Simulation summary

Within r2SCAN+U, hexagonal FeInO3 (at 300 K) is found to have a wavenumber below which modes carry 50% of the heat in a polycrystal with 100 nm grains of 133 cm-1 and a wavenumber below which modes carry 90% of the heat in a polycrystal with 100 nm grains of 275 cm-1.

Within DFT (r2SCAN), Y3BiO7 (P-1) (at 600 K) is found to have a wavenumber below which modes carry 50% of the heat in a polycrystal with 100 nm grains of 58 cm-1 and a wavenumber below which modes carry 90% of the heat in a polycrystal with 100 nm grains of 311 cm-1.

Ba4Cu2O7 (P2_1/c) (at 600 K) was studied in DFT (r2SCAN), where its wavenumber below which modes carry 50% of the heat in a polycrystal with 100 nm grains equals 52 cm-1 and its wavenumber below which modes carry 90% of the heat in a polycrystal with 100 nm grains equals 124 cm-1.

Within r2SCAN+rVV10, PdAuF6 (P-1) (at 300 K) is found to have a wavenumber below which modes carry 50% of the heat in a polycrystal with 100 nm grains of 53 cm-1 and a wavenumber below which modes carry 90% of the heat in a polycrystal with 100 nm grains of 283 cm-1.

AlH3 (R-3c) (at 300 K) was studied in DFT (r2SCAN), where its wavenumber below which modes carry 50% of the heat in a polycrystal with 100 nm grains equals 196 cm-1 and its wavenumber below which modes carry 90% of the heat in a polycrystal with 100 nm grains equals 300 cm-1.

Within r2SCAN+U, CoAlO3 (R-3) (at 600 K) is found to have a wavenumber below which modes carry 50% of the heat in a polycrystal with 100 nm grains of 182 cm-1 and a wavenumber below which modes carry 90% of the heat in a polycrystal with 100 nm grains of 386 cm-1.

Within DFT (r2SCAN), CaTm2S4 (Pnma) (at 600 K) is found to have a wavenumber below which modes carry 50% of the heat in a polycrystal with 100 nm grains of 54 cm-1 and a wavenumber below which modes carry 90% of the heat in a polycrystal with 100 nm grains of 140 cm-1.

PdP2 (C2/c) (at 600 K) was studied in DFT (r2SCAN), where its wavenumber below which modes carry 50% of the heat in a polycrystal with 100 nm grains equals 99 cm-1 and its wavenumber below which modes carry 90% of the heat in a polycrystal with 100 nm grains equals 194 cm-1.

Y4AgBiS8 (R3m) (at 600 K) was studied in r2SCAN+rVV10, where its wavenumber below which modes carry 50% of the heat in a polycrystal with 100 nm grains equals 34 cm-1 and its wavenumber below which modes carry 90% of the heat in a polycrystal with 100 nm grains equals 145 cm-1.

Within r2SCAN+U, CoInGaO4 (Imma) (at 300 K) is found to have a wavenumber below which modes carry 50% of the heat in a polycrystal with 100 nm grains of 95 cm-1 and a wavenumber below which modes carry 90% of the heat in a polycrystal with 100 nm grains of 230 cm-1.

MgTe6O13 (R-3) (at 600 K) was studied in DFT (r2SCAN), where its wavenumber below which modes carry 50% of the heat in a polycrystal with 100 nm grains equals 35 cm-1 and its wavenumber below which modes carry 90% of the heat in a polycrystal with 100 nm grains equals 212 cm-1.

Within DFT (r2SCAN), TaO2 (Pbca) (at 600 K) is found to have a wavenumber below which modes carry 50% of the heat in a polycrystal with 100 nm grains of 82 cm-1 and a wavenumber below which modes carry 90% of the heat in a polycrystal with 100 nm grains of 304 cm-1.

Cu2GaBSe4 (I-4) (at 300 K) was studied in DFT (r2SCAN), where its wavenumber below which modes carry 50% of the heat in a polycrystal with 100 nm grains equals 50 cm-1 and its wavenumber below which modes carry 90% of the heat in a polycrystal with 100 nm grains equals 104 cm-1.

Within r2SCAN+U, AlCrSnO6 (P42nm) (at 300 K) is found to have a wavenumber below which modes carry 50% of the heat in a polycrystal with 100 nm grains of 116 cm-1 and a wavenumber below which modes carry 90% of the heat in a polycrystal with 100 nm grains of 301 cm-1.

Ba6As3O (Cmc2_1) (at 300 K) was studied in r2SCAN+rVV10, where its wavenumber below which modes carry 50% of the heat in a polycrystal with 100 nm grains equals 26 cm-1 and its wavenumber below which modes carry 90% of the heat in a polycrystal with 100 nm grains equals 67 cm-1.

Within DFT (r2SCAN), AgMgPt2O6 (Cmmm) (at 600 K) is found to have a wavenumber below which modes carry 50% of the heat in a polycrystal with 100 nm grains of 103 cm-1 and a wavenumber below which modes carry 90% of the heat in a polycrystal with 100 nm grains of 334 cm-1.

Sr2FeF6 (P2_1/c) (at 300 K) was studied in r2SCAN+U, where its wavenumber below which modes carry 50% of the heat in a polycrystal with 100 nm grains equals 51 cm-1 and its wavenumber below which modes carry 90% of the heat in a polycrystal with 100 nm grains equals 182 cm-1.

Cu3NbTeSe3 (R3m) (at 300 K) was studied in DFT (r2SCAN), where its wavenumber below which modes carry 50% of the heat in a polycrystal with 100 nm grains equals 46 cm-1 and its wavenumber below which modes carry 90% of the heat in a polycrystal with 100 nm grains equals 79 cm-1.

Within DFT (r2SCAN), BaSrSiO4 (P212121) (at 300 K) is found to have a wavenumber below which modes carry 50% of the heat in a polycrystal with 100 nm grains of 57 cm-1 and a wavenumber below which modes carry 90% of the heat in a polycrystal with 100 nm grains of 231 cm-1.

CaBi4Si3O13 (P63) (at 300 K) was studied in DFT (r2SCAN), where its wavenumber below which modes carry 50% of the heat in a polycrystal with 100 nm grains equals 44 cm-1 and its wavenumber below which modes carry 90% of the heat in a polycrystal with 100 nm grains equals 366 cm-1.

Within r2SCAN+rVV10, Ca5Bi3F (I4/mcm) (at 600 K) is found to have a wavenumber below which modes carry 50% of the heat in a polycrystal with 100 nm grains of 35 cm-1 and a wavenumber below which modes carry 90% of the heat in a polycrystal with 100 nm grains of 157 cm-1.

La2CoGaO6 (R-3) (at 300 K) was studied in r2SCAN+U, where its wavenumber below which modes carry 50% of the heat in a polycrystal with 100 nm grains equals 101 cm-1 and its wavenumber below which modes carry 90% of the heat in a polycrystal with 100 nm grains equals 353 cm-1.

Within DFT (r2SCAN), In2Ga4O9 (P-3c1) (at 300 K) is found to have a wavenumber below which modes carry 50% of the heat in a polycrystal with 100 nm grains of 85 cm-1 and a wavenumber below which modes carry 90% of the heat in a polycrystal with 100 nm grains of 210 cm-1.

Within DFT (r2SCAN), AgPd2(PO4)2 (Fddd) (at 600 K) is found to have a wavenumber below which modes carry 50% of the heat in a polycrystal with 100 nm grains of 60 cm-1 and a wavenumber below which modes carry 90% of the heat in a polycrystal with 100 nm grains of 195 cm-1.

Within r2SCAN+U, Mn3WO6 (R-3) (at 300 K) is found to have a wavenumber below which modes carry 50% of the heat in a polycrystal with 100 nm grains of 58 cm-1 and a wavenumber below which modes carry 90% of the heat in a polycrystal with 100 nm grains of 237 cm-1.

Within DFT (r2SCAN), Ag2CuTaS4 (Pmn21) (at 300 K) is found to have a wavenumber below which modes carry 50% of the heat in a polycrystal with 100 nm grains of 25 cm-1 and a wavenumber below which modes carry 90% of the heat in a polycrystal with 100 nm grains of 103 cm-1.

Ta3Ge (I-4) (at 300 K) was studied in DFT (r2SCAN), where its wavenumber below which modes carry 50% of the heat in a polycrystal with 100 nm grains equals 59 cm-1 and its wavenumber below which modes carry 90% of the heat in a polycrystal with 100 nm grains equals 110 cm-1.

Ca5V3O12F (P-1) (at 300 K) was studied in DFT (r2SCAN), where its wavenumber below which modes carry 50% of the heat in a polycrystal with 100 nm grains equals 82 cm-1 and its wavenumber below which modes carry 90% of the heat in a polycrystal with 100 nm grains equals 315 cm-1.

Mn2FeNbO6 (R3) (at 300 K) was studied in r2SCAN+U, where its wavenumber below which modes carry 50% of the heat in a polycrystal with 100 nm grains equals 85 cm-1 and its wavenumber below which modes carry 90% of the heat in a polycrystal with 100 nm grains equals 198 cm-1.

Zr2Pt2GaSb (I-42d) (at 600 K) was studied in DFT (r2SCAN), where its wavenumber below which modes carry 50% of the heat in a polycrystal with 100 nm grains equals 71 cm-1 and its wavenumber below which modes carry 90% of the heat in a polycrystal with 100 nm grains equals 138 cm-1.

Within DFT (r2SCAN), K3Ca2RuO6 (C2/m) (at 300 K) is found to have a wavenumber below which modes carry 50% of the heat in a polycrystal with 100 nm grains of 89 cm-1 and a wavenumber below which modes carry 90% of the heat in a polycrystal with 100 nm grains of 242 cm-1.

Within r2SCAN+rVV10, RbCuThS3 (Cmcm) (at 300 K) is found to have a wavenumber below which modes carry 50% of the heat in a polycrystal with 100 nm grains of 47 cm-1 and a wavenumber below which modes carry 90% of the heat in a polycrystal with 100 nm grains of 231 cm-1.